First-principles data

According to PBEsol ΔSCF on HSE06 geometries, a Ga atom (bonded to 3 O at 1.91 to 2.00 Å and 1 In at 2.96 Å; 1.6 Å from the defect's centre; 6.6 Å into the amorphous InGaZnO4 from the other interface) at an O vacancy (charge 0; 6.5 Å into the amorphous InGaZnO4 from the interface) in a stack of amorphous HfO2 on an amorphous InGaZnO4 substrate (remark: atoms' shifts narrowly missed their lab check; one small model of the interface) has a core-level Ga 2p binding-energy shift (relative to the mean line inside the amorphous InGaZnO4 without the defect) of -0.12 eV, an initial-state part of the Ga 2p shift (relative to the mean line inside the amorphous InGaZnO4 without the defect) of 0.50 eV and a final-state (screening) part of the Ga 2p shift (relative to the mean line inside the amorphous InGaZnO4 without the defect) of -0.62 eV. According to r²SCAN, a Sn–N defect pair (Sn(Ga)–N(i)) in wurtzite gallium nitride in P63mc (charge 0, C1 but nearly Cs symmetry, local vibrational mode: the 4th highest of 4, in a phonon gap) has a share of the mode's kinetic energy (on the defect's N) of 0.37, a share of the mode's kinetic energy (on an N 1.57 Å from the defect's N) of 0.34, a share of the mode's kinetic energy (on a Ga 1.83 Å from the defect's N) of 0.07, a share of the mode's kinetic energy (on a Ga 2.01 Å from the defect's N) of 0.05 and an angle of the motion from the c axis (for the defect's N) of 35 degrees. At the r2SCAN with HSE06 band edges level, Se at the O position (SeO) in paratellurite (tellurium dioxide) (remark: a further charge may be stable) shows a highest stable charge of 4 e and a lowest stable charge of -2 e. According to a collision-limit estimate on ωB97M-V//PBE0-D3(BJ), the gas-phase reaction Ti(CF3)(OMe)3 → Ti(OMe)3 + CF3 (remark: not checked against measurements) has a log10 of an upper bound on the high-pressure rate constant in s⁻¹ (200 °C) of -7.8, a log10 of an upper bound on the high-pressure rate constant in s⁻¹ (300 °C) of -2.9 and a log10 of an upper bound on the high-pressure rate constant in s⁻¹ (400 °C) of 0.5. According to RPBE//r2SCAN+rVV10, the reaction CH3* + H* → CH2* + H2(g) (elimination from an adsorbed fragment; the group's H leaves with the other site's H) at two neighbouring top atoms (In-CH3 and In-H) on InN(0001) with H background coverage around the reaction site (θ_H = 0.75 ML, cell area 1.30 nm²) (remark: not checked against measurements) has an activation barrier of 2.26 eV and a reverse barrier (from the adsorbed products) of 0.85 eV. At the r2SCAN on r2SCAN+rVV10 geometries level, the adsorbed product of the step Hf-N-H* + TiCl4 → Hf-N-TiCl3* + HCl (earlier: HfCl4 binds at N-H and loses Cl as HCl, then NH3 replaces the grafted group's Cl with NH2, releasing HCl (three times)) on NH2/NH-terminated β-Si3N4(0001) with 6.0 NH2 nm⁻² and 6.0 NH nm⁻² (surface coverage 0.67 nm⁻²) (remark: the product may have lower forms) shows a shift of the vacuum level by the adsorbate (relative to the adsorbate-free surface) of 1.84 eV. According to r²SCAN, an O atom (bonded to 3 In and 1 Ga; 3.92 Å from the defect) at interstitial H (charge -1; as H on metal; nearest metals In at 2.0 Å, In at 2.0 Å, Ga at 3.0 Å, Ga at 3.2 Å and In at 3.5 Å) in amorphous indium gallium oxide with an atomic In:Ga ratio of 2:1 (remark: such values missed their lab check; a learned potential made the glass; usually not the lowest form at this charge; includes a lasting rearrangement of the glass) has a quadrupole coupling C_Q of ¹⁷O of 2.29 MHz and a field-gradient asymmetry η of 0.34. At the rev-vdW-DF2 level, an ordered monolayer of the sulfonic acid C8H18O3S (R-SO3H → RSO3* + ½ H2, R = octyl) on bare (110) surface of NiAl (4.33 molecules/nm², 1 per cell) (remark: this kind of calculation missed its lab check) shows a monolayer thickness (from the uncoated surface's top atom to the molecules', not counting H) of 11.4 Å. According to harmonic transition-state theory on rev-vdW-DF2, the reaction CH3OH* → CH3O* + H* on Ru(10-15) precovered with 8.9 CO per nm² (1.35 nm² cell) (remark: this method missed its lab check on clean surfaces' barriers; the layer rearranges into a higher form than its reference, and a lower one may exist; the search may have missed a lower arrangement of the layer; any barrier to entering the layer is left out) has a log10 of the reaction probability per collision from the gas (300 °C, if the layer doesn't block it) of -0.3. According to ωB97M-V/SMD//B3LYP-D4, the aqueous cleavage of the In-O bond of In(OH)2(H2O)-OZn(OH)(H2O)2 (a cluster model of an oxide of In, Ga, Zn or Sn, such as IGZO or ITO) by H2O2 (keeping its O-O bond) (3 extra explicit H2O, [etchant] = 1 M, incoming ligand coordinates to the metal first) (remark: this method missed its lab check; includes the metal's uptake of water; the metal may hold too few waters; forms with a further bridge, which can be much lower, were left out) has an electronic energy of the reactant complex relative to the separated reactants of -83.6 kJ/mol and an electronic energy of the third transition state relative to the separated reactants (In-O breaks) of -49.7 kJ/mol. At the HSE06 level, Cl at the Sb position (ClSb) in ordered Ga0.5Al0.5Sb in P-4m2 (chemically ordered alloy) (remark: spin-orbit coupling matters here, and is left out; a charge may not be stable) shows a transition level above valence band (0/-1) of 1.07 eV and a transition level below conduction band (0/-1) of 0.02 eV. According to HSE06-D3//r2SCAN+rVV10, SiHMe3 adsorbed on fluorinated wurtzite ZnO(10-10), with 11.9 F per nm² (molecularly adsorbed at 0.75 per nm²) (remark: not checked against measurements; the surface is metastable, as it has a lower form) has an adsorption energy (negative if bound) of -0.68 eV. At the r2SCAN on r2SCAN+rVV10 geometries level, a C atom (in C12H33HfN4; bonded to 3 H and C; one of 4 alike) of reacted Hf(NEtMe)4 (turned into C12H33HfN4 (with H from the slab, on Hf and O)) on hydroxylated monoclinic HfO2(-111), with 2.3 terminal OH, 2.3 bridging OH and 2.3 H2O per nm² (coverage 0.76 per nm²) (remark: other products may be lower) shows a Bader charge of C (ground state) of -0.03 e, a Bader charge of C (with the core hole, counting its charge) of -1.11 e, an adsorbate's gain of Bader electrons with the core hole (which overstates the charge transfer) of 0.13 and a range of the initial-state C 1s shifts over the like atoms (highest less lowest) of 0.43 eV. According to harmonic transition-state theory on optB88-vdW//rev-vdW-DF2, the reaction Cu(hfac)(vtms)* → Cu(hfac)* + vtms* on Al-terminated θ-CuAl2(001) precovered with 21.9 Cu per nm² (1.83 nm² cell, hfac: hexafluoroacetylacetonate, vtms: vinyltrimethylsilane, SiC5H12) (remark: the same calculation in rev-vdW-DF2 missed its lab check on clean surfaces' barriers; the surface itself rearranges; counts from the reactant's rearranged layer; the layer is metastable; may be too fast, as any rise to the separated fragments isn't counted) has a log10 of the reaction probability per collision from the gas (300 °C) of 0.0. According to r²SCAN, an O atom (neighbours In at 2.02 Å (which has 4 O), In at 2.17 Å (6 O), In at 2.18 Å (6 O); 3.15 Å from the defect) at an O vacancy with one H 2.3 Å away (charge 0; as H on metal; the missing O was bonded to 3 In and 1 Zn; the metals nearest to the vacant site are In at 1.9 Å, In at 2.0 Å, In at 2.7 Å, Zn at 2.7 Å and In at 3.4 Å) in amorphous In-Ga-Zn oxide (In:Ga:Zn = 5:1:3) (remark: a learned potential made the glass; the structure isn't a minimum in HSE06; this form is never the stable one in HSE06) has a net s spin on the atom (in its PAW sphere) of 0.005 electrons and a net p spin on the atom (in its PAW sphere) of 0.063 electrons. At the LC-ωPBE-D3(BJ)/SMD//B3LYP-D4 level, the Si–N bond-breaking reaction between H3PO4 and Si(NH2)2-NH in the Si3N4 model ring Si(NH2)2NH(SiH2NH)3 under aqueous conditions (associative pathway, 3 additional explicit waters, etchant concentration 1 mol/L) (remark: this method missed its lab check) shows a Gibbs energy of the product complex relative to the separated reactants (25 °C) of -99.2 kJ/mol. At the r2SCAN+rVV10 level, the reaction Ga-O + HBr → Ga-Br + H-O of one molecule with one Ga-O bond in a-InGaZnO4 (empty site before the molecule arrives, a chosen 1.84 Å Ga–O bond whose attacked Ga is bonded to 4 O and whose leaving O is bonded to 2 Ga and 1 Zn at 115° and 122° to it) (remark: a learned potential made the glass) shows a Bader charge of the attacked Ga of 1.90 e and a Bader charge of the leaving O of -1.29 e. At the HSE06-D3(BJ)//r2SCAN+rVV10 level, the reaction Al(NMe2)2* + F* + HNMe2(g) → Al(NMe2)3* + HF(g) at a top Al atom (originally bonded to 6 F) on alpha-AlF3 (01-12), 6-fold coordinated site (cell area 1.92 nm²) (remark: not checked against measurements; a state may be metastable) shows a reaction energy of the ligand's uptake of 1.00 eV. At the r2SCAN+rVV10//rev-vdW-DF2 level, the reaction TiCl4* → TiCl3* + Cl* on Al-terminated γ-TiAl(110) precovered with 3.7 CH3CH(CH2)CH3 per nm² (A = 1.37 nm²) (remark: the same calculation in rev-vdW-DF2 missed its lab check on clean surfaces' barriers; the layer rearranges into a higher form than its reference, and a lower one may exist; the barrier may be too high, as the path starts above the reactants' lowest state; the surface itself rearranges; may include a further rebuilding of the surface; the slab's lower magnetic state isn't used) shows an activation barrier from the adsorbed reactant of 0.55 eV. At the HSE06 on r2SCAN geometries level, an O atom (bonded to 2 Ga and 1 Zn; 3.88 Å from the defect) at interstitial H (charge +1; as a hydroxyl; nearest metals Ga at 2.4 Å, Ga at 2.5 Å, Ga at 2.7 Å, Ga at 3.1 Å and Ga at 3.4 Å) in amorphous gallium zinc oxide with an atomic Ga:Zn ratio of 5:1 (remark: such values missed their lab check; a learned potential made the glass; includes a lasting rearrangement of the glass) shows a quadrupole coupling C_Q of ¹⁷O of 6.04 MHz. According to RPBE//rev-vdW-DF2, N2H4(ads) → 2 NH2(ads) on Mo(321) with 6.3 preadsorbed I atoms per nm² (surface cell area 1.11 nm²) (remark: the barrier may be too high, as the path starts above the reactants' lowest state; any barrier to entering the layer is left out) has an energy of the transition state relative to the gas-phase reactant of 0.53 eV. At the PBE0-D3(BJ)//ωB97X-D3(BJ) level, the gas-phase ion-pair formation e⁻ + Cu(nacnac)(OH2) → Cu(OH2)⁻ (as loosely held pieces) + nacnac⁺ (rearranged) + e⁻ (nacnac: N,N'-dimethyl-2,4-pentanediiminato) (remark: not checked against measurements) shows a thermochemical threshold energy at 0 K of 6.49 eV. According to ωB97X-D3(BJ), the addition WOF4(g) + Si2H6(g) → W(SiH3O)(SiH3)F4(g) has a Si-Si distance (broken bond, in the product) of 3.84 Å, a Si-Si Mayer bond order (broken bond, in the product) of 0.00, a W-Si distance (new bond in the product) of 2.57 Å, a W-Si Mayer bond order (new bond in the product) of 0.97, a Si-O distance (new bond in the product) of 1.68 Å and a Si-O Mayer bond order (new bond in the product) of 0.91. According to HSE06, interstitial O near the interface of SiO2 on the polar faces of 4H-SiC (0.4 Å into the amorphous SiO2 from interface 2, the C face, (000-1), of 4H-SiC against SiO2, bonded to 1 C + 1 Si at charge +1, bonded to 3 Si at charge -2) (remark: one site in one model; a metastable level; this method missed its lab check; includes rebonding) has a vertical level above valence band of 4H-SiC (charge -1 to -2) of 3.74 eV, a relaxation energy after the vertical transition (charge -1 to -2) of 1.01 eV, a vertical level above valence band of 4H-SiC (charge -2 to -1) of 0.58 eV, a relaxation energy after the vertical transition (charge -2 to -1) of 2.16 eV and a mass-weighted displacement ΔQ between the charge states (-1/-2) of 6.4 amu^½ Å.